Task: estimate the r2SCAN result for Pt interstitial at the Lomer dislocation in Si in Fd-3m, #227 (Burgers vector 1/2⟨110⟩, line along ⟨110⟩, glide plane (001), core structure: 5/7 ring, one defect per 15.4 Å of line) (remark: the crystal between the cell's cores is strongly sheared).
Answer: nearest-neighbor distance of Pt in bulk, q = 0 2.40 Å, net charge on the platinum atom from Löwdin population analysis, for the bulk defect with total charge 0 0.32 e and defect-induced volume change upon relaxation in the bulk, charge 0 14.0 Å³